Calculated properties

compound	space group	system	method	remark	result
ordered InSe<sub>0.5</sub>S<sub>0.5</sub>	No. 160	-	r²SCAN+D3(BJ)	-	orientationally averaged effective hole mass (harmonic average) 0.311 m_e
elpasolite cesium sodium yttrium chloride	-	-	GLLB-SC	doubtful	orientationally averaged effective hole mass (harmonic average) 2.433 m_e
Ba2ZrSnO6	Fm-3m	+1.2% shear strain between [001] and [110]	rev-vdW-DF2	doubtful	orientationally averaged effective hole mass (harmonic average) 1.214 m_e
Cs<sub>2</sub>BaPbCl<sub>6</sub>	No. 123	pressure: 2 GPa	PBE	-	orientationally averaged effective hole mass (harmonic average) 0.326 m_e
WO<sub>3</sub> (tungsten(VI) oxide)	No. 221	uniaxial strain ε = -3% along [110]	vdW-DF-C09	doubtful	orientationally averaged effective hole mass (harmonic average) 1.630 m_e
tetragonal germanium(IV) sulfide	No. 122	-1.5% (110) biaxial strain, out-of-plane dimension fixed	PBE+D3(BJ)	-	orientationally averaged effective hole mass (harmonic average) 0.555 m_e; strain energy 2.451 meV per atom; mean biaxial stress (tension positive) -1.131 GPa
HfSi<sub>3</sub>C<sub>4</sub>	No. 156	-	GFN1-xTB (tight binding)	doubtful	orientationally averaged effective hole mass (harmonic average) 2.358 m_e
Li<sub>2</sub>TaNbO<sub>6</sub>	No. 25	-	PBE	-	orientationally averaged effective hole mass (harmonic average) 1.662 m_e
Pb<sub>2</sub>ZrTiO<sub>6</sub> (PZT 50/50)	No. 123	-	PBE	doubtful	orientationally averaged effective hole mass (harmonic average) 0.458 m_e
ordered MoS<sub>1.5</sub>Se<sub>0.5</sub>	No. 156	uniaxial strain ε = +2.4% along [1-100]	GFN1-xTB (tight binding)	doubtful: it relaxed to a cell whose proportions differ from the given one's by over 8%	orientationally averaged effective hole mass (harmonic average) 1.212 m_e; strain energy 4.149 meV per atom; σ (uniaxial, tension positive) 2.923 GPa
ordered W<sub>0.5</sub>Mo<sub>0.5</sub>O<sub>3</sub>	-	two-dimensional (2D) nanosheet, +2% in-plane uniaxial strain perpendicular to the shortest lattice vector, other dimensions fixed	PBE	-	orientationally averaged effective hole mass (harmonic average) 1.292 m_e; strain energy 2.311 meV per atom; in-plane uniaxial stress (+ tensile, − compressive) 2.288 N/m
YScAlN<sub>3</sub>	No. 44	-	PBE	-	orientationally averaged effective hole mass (harmonic average) 0.385 m_e
LaTiNO<sub>2</sub>	No. 51	-	MS2	-	orientationally averaged effective hole mass (harmonic average) 0.491 m_e
Zn<sub>2</sub>SO	No. 8	[001]–[100] shear strain: +1.5%	PBE	-	orientationally averaged effective hole mass (harmonic average) 0.456 m_e
epsilon-iron monosilicide	-	-	r2SCAN	doubtful	orientationally averaged effective hole mass (harmonic average) 5.710 m_e
Mg<sub>5</sub>ZnS<sub>6</sub>	No. 12	uniaxial strain ε = +2% along [100]	r2SCAN	-	orientationally averaged effective hole mass (harmonic average) 0.708 m_e; strain energy 3.087 meV per atom; σ (uniaxial, tension positive) 2.789 GPa
wurtzite tin carbide	-	+0.75% (0001) biaxial strain	PW91	-	orientationally averaged effective hole mass (harmonic average) 0.211 m_e
Hg<sub>2</sub>As<sub>3</sub>I	No. 15	-	PBE	doubtful	orientationally averaged effective hole mass (harmonic average) 0.712 m_e
AlBN<sub>2</sub>	No. 115	-1.2% (001) biaxial strain	LDA	doubtful	orientationally averaged effective hole mass (harmonic average) 0.734 m_e
ScB<sub>4</sub>N<sub>5</sub>	No. 160	-	LAK	-	orientationally averaged effective hole mass (harmonic average) 0.701 m_e
NaAg<sub>4</sub>Br<sub>5</sub>	No. 12	-	WC	doubtful	orientationally averaged effective hole mass (harmonic average) 0.647 m_e
InB<sub>2</sub>AlP<sub>4</sub>	No. 38	uniaxially strained by +2% along [001], zero transverse strain	PBEsol	doubtful: the gap is so narrow that the bands may be inverted	orientationally averaged effective hole mass (harmonic average) 0.266 m_e
ordered Ge<sub>0.5</sub>Si<sub>0.5</sub>O<sub>2</sub>	No. 216	in the SnSiO<sub>4</sub> lattice	LDA	doubtful	orientationally averaged effective hole mass (harmonic average) 1.686 m_e
ScInAl<sub>2</sub>N<sub>4</sub>	No. 82	-	revTPSS	doubtful	orientationally averaged effective hole mass (harmonic average) 1.543 m_e